Simulation summary

Within DFT (PBEsol), Ru3Al2B2 (Cmmm) is found to have a density of states within about 0.2 eV of the Fermi energy of 0.392 states/eV per atom.

Ca₄GeTe₃S₂ (P1) was studied in PET-OMAD-S (machine-learned potential), where its E_form equals -1.47 eV per atom.

Au_Pd (site 3 of 4) in Zn₂Pd₉W (P4/mmm) (11.1% Au) was studied in MS-PBEl, where its density of states within about 0.4 eV of the Fermi energy equals 0.516 states/eV per atom.

The (001) surface of HfVGe (P4/nmm) (7.2 Å film) was studied in DFT-LDA (remark: doubtful: it includes the strain energy of another functional's geometry), where its surface energy γ equals 2.48 J m⁻².

TiHfS₂Se₂ (P2/m) was studied in vdW-DF2, where its incompressibility equals 31 GPa.

Within HSE06 hybrid DFT, the (10-10) surface of Mg3Ir2PdIn3 (P-62m) (6.6 Å film) is found to have a density of states within about 0.2 eV of the Fermi energy of 0.364 states/eV per atom.

Within r2SCAN meta-GGA, the AlBaSiF (100) surface (P4/nmm) (4.2 Å film) is found to have a mean nearest-neighbour distance of 2.490 Å, a height difference between the highest and lowest nuclei in the film of 2.486 Å and a minimum atomic pair distance r_min of 2.467 Å.

Sc3Hf2N4 (C2/m) was studied in HISS, where its calculated energy gap equals 0.00 eV.

Within optPBE-vdW, In_Cd (next to 3 S and 1 Te) in Zn₄Cd₂S₃Te₃ (P3m1) (1 in 8) (remark: doubtful: the moment doesn't fit the electron count, so bands are partly filled on this k-mesh) is found to have a cell spin magnetic moment of 0.768 μ_B and a maximum local spin moment of 0.138 μ_B.

Within r2SCAN meta-GGA, the (001) surface of ZrCoGe (Pnma) (7.1 Å film) is found to have a density of states within about 0.2 eV of the Fermi energy of 1.009 states/eV per atom.

Within HSE06 hybrid DFT, N_C in Sc₃C₂ (P3̄m1) (1 in 14) is found to have a substitution energy of -3.00 eV.

Within TM, neutral V_Nb (site 5 of 6) in WNb₆C₂N₅ (P1) (28-atom cell) is found to have a density of states within about 0.4 eV of the Fermi energy of 0.327 states/eV per atom.